Calculated properties

compound, space group, functional, remark, result
Ba5TeSe4, Immm, r²SCAN+SOC, -, relaxation-time-normalized electrical conductivity of the undoped crystal parallel to the a axis at 900 K 4e-05 ×10¹⁸ per Ω m s; undoped electrical conductivity over relaxation time along the b axis at 900 K 5.1e-05 ×10¹⁸ per Ω m s; undoped electrical conductivity over relaxation time along the c axis at 900 K 2.9e-05 ×10¹⁸ per Ω m s
Cd2Ca, "P63/mmc, hexagonal", DFT-r2SCAN, -, relative increase in electrical resistivity with temperature at 300 K 0.35 % per K; resistivity ρ at T = 77 K 3.9 μΩ·cm; 8 nm wire resistivity at 300 K along the best of three axes 34 μΩ·cm; electronic mean free path λ at T = 300 K weighted by contribution to the current 10 nm; Drude lifetime τ_D at T = 300 K 14 fs; electronic contribution to the thermal conductivity at 300 K (Wiedemann–Franz law) 38 W/m·K
ZnMnFe4O8, F-43m, r²SCAN+U and HSE06, signs depend on the cell's orientation, e14 0.13 C/m2
cubic spinel Fe2CoO4, -, r²SCAN+U and HSE06, -, wavenumber ν̃ of the most intense IR line 319 cm^-1; integrated intensity of the strongest infrared absorption band 3778 km/mol; total integrated IR intensity 5679 km/mol; frequency of the highest polar LO mode 642 cm^-1